DFT results

non-crystalline In-Sn-Zn oxide with In, Sn and Zn in a 3:1:2 molar ratio
functional: r2SCAN
remark: a learned potential made the glass; not checked against measurements; sensitive to soft modes
ionic part of the static dielectric constant: 10.7

amorphous Ga-Zn-O (Ga:Zn = 1:1)
functional: r2SCAN
remark: a learned potential made the glass; sensitive to soft modes
ionic part of the static dielectric constant: 7.5

non-crystalline In-Ga-Zn oxide with In, Ga and Zn in a 2:3:1 molar ratio
functional: r2SCAN
remark: a learned potential made the glass; sensitive to soft modes
ionic part of the static dielectric constant: 9.4

non-crystalline In-Hf-Zn oxide with In, Hf and Zn in a 3:1:2 molar ratio
functional: r2SCAN
remark: a learned potential made the glass; not checked against measurements; sensitive to soft modes
ionic part of the static dielectric constant: 13.2

non-crystalline In-Ga-Zn oxide with In, Ga and Zn in a 1:2:1 molar ratio
functional: r2SCAN
remark: a learned potential made the glass; sensitive to soft modes
ionic part of the static dielectric constant: 8.7

amorphous InGaZnO4 (cooled at 270 K/ps)
functional: r2SCAN
remark: a learned potential made the glass; sensitive to soft modes
ionic part of the static dielectric constant: 8.7